Task: estimate the r2SCAN on HSE06 geometries result for Te on As's site next to a vacancy of Ga in zinc-blende GaAs (F-43m) (charge 0, spin 1, about C3v symmetry, nucleus: As with 4 Ga at 2.45 to 2.47 Å, 4.11 Å from the atom with the most spin, mean of 3 alike) (remark: the ground state is unsure; probably depends on the cell's size; the isotropic part lacks core polarization; in a test radical the isotropic part was over 25% off the all-electron value).
Answer: ⁷⁵As isotropic hyperfine coupling constant a_iso 6.28 MHz and axial hyperfine interaction parameter b for ⁷⁵As (where A∥ = a + 2b) 6.32 MHz